Computed values

Calculations on a substitutional ruthenium impurity at the molybdenum site in trigonal W2MoAl3N6 in P3m1, trigonal (1 in 4) with DFT (r2SCAN) (remark: doubtful: the cells may differ in a second way, such as a distortion that only some of them made, so their differences needn't come from the stated change) yield a DOS within ~0.4 eV of EF of 0.232 states/eV per atom, a spin polarization near the Fermi level of -10.27 %, a net spin magnetisation per cell of 3.089 μB and a highest spin magnetic moment among all atomic sites of 0.416 μB. With DFT (PBEsol), we obtain for a neutral missing titanium atom in orthorhombic TiCo in Pnma, orthorhombic (32-atom cell) a DOS within ~0.4 eV of EF of 0.919 states/eV per atom. Calculations on a substitutional phosphorus impurity at the selenium site (site 1 of 3) in orthorhombic Cu3SbSe4 in Pmn2_1, orthorhombic (1 in 16) with DFT-LDA yield a DOS within ~0.4 eV of EF of 0.384 states/eV per atom. With TASK, we obtain for a substitutional silicon impurity at the arsenic site in B1 indium monoarsenide (12.5% Si) a DOS within ~0.4 eV of EF of 0.459 states/eV per atom. With DFT (PBEsol), we obtain for monoclinic Li3ScBi2 in C2/m, monoclinic (remark: doubtful: the average over energy may be far from the value at the Fermi level itself, and can even change the other way) a DOS within ~0.4 eV of EF of 0.240 states/eV per atom. With DFT (PBEsol), we obtain for tetragonal MgZr3 in P4/mmm, tetragonal a DOS within ~0.4 eV of EF of 1.018 states/eV per atom. Calculations on a substitutional bismuth impurity at the selenium site in monoclinic Ta2CrS5Se in Cm, monoclinic (1 in 4) with vdW-DF-cx yield a DOS within ~0.4 eV of EF of 0.465 states/eV per atom, a spin polarization near the Fermi level of -26.06 %, a net spin magnetisation per cell of 5.879 μB and a highest spin magnetic moment among all atomic sites of 2.048 μB. Calculations on triclinic InSnSe3 in P-1, triclinic with N12 (remark: doubtful: the average over energy may be far from the value at the Fermi level itself, and can even change the other way) yield a DOS within ~0.4 eV of EF of 0.227 states/eV per atom.